{"formula": "Cd₃Mg₃S₂Se₄", "sg": "#164", "xc": "HSE06 hybrid DFT", "formation energy [eV atom⁻¹]": -1.01}
{"formula": "niobium monosulfide", "sg": "#187", "xc": "HSE06 hybrid DFT", "calculated band gap [eV]": 0.00}
{"formula": "TiNi₂", "sg": "#63", "case": "uniaxial strain ∥ [010]: +2%, transverse dimensions constant", "xc": "r2SCAN meta-GGA", "remark": "doubtful: the average over energy may be far from the value at the Fermi level itself, and can even change the other way", "density of states within about 0.2 eV of the Fermi energy [states/eV per atom]": 0.868}
{"formula": "CsTlIn₂I₄", "sg": "#10", "case": "uniaxial strain ε = +1% along [010]", "xc": "r2SCAN meta-GGA", "longest In–X distance (X = first-shell neighbor) [Å]": 3.602, "average Poisson strain [%]": -0.400}